Computed values

At the r2SCAN meta-GGA level, Mn2Co4ZnIn [No. 123] shows a magnetic moment per atom of 1.44 μB/atom. According to DFT (PBEsol), Sb substituting for Sn (3-fold site) in Sr3Zn2Sn4 [C2/m] (1 in 12) has a substitutional energy of -0.14 eV. According to mBEEF, Cu2PdGeSe4 [I-42m] has a DOS within ~0.4 eV of EF of 0.548 states/eV per atom. According to vdW-DF-cx, neutral zinc on the lanthanum site (17-fold site) in La3Au3Zn8 [No. 2] (28-atom cell) has a DOS within ~0.4 eV of EF of 0.489 states/eV per atom. According to DFT-LDA, the (11-20) face of YScAsTe [No. 160] (6.0 Å film) has a workfunction of 3.84 eV. According to r2SCAN meta-GGA, the (10-10) surface of Zr6VGa2 [P-62m] (19.6 Å film) has a workfunction of 3.47 eV. According to r2SCAN meta-GGA, an antimony substitutional on calcium (site 2 of 2) in Ca2ZrSnN4 [No. 10] (1 in 8) has a theoretical widest band gap in the vicinity of the Fermi level of 0.757 eV and a theoretical energy gap between occupied and unoccupied states of 0.000 eV. According to WC, Zr2PdAl3 [No. 194] has a DOS within ~0.4 eV of EF of 0.864 states/eV per atom.